* NiMn2O8 (P-3, #147), nanosheet, layer count 3: r2SCAN+rVV10 maximum site-projected spin moment 1.492 μ_B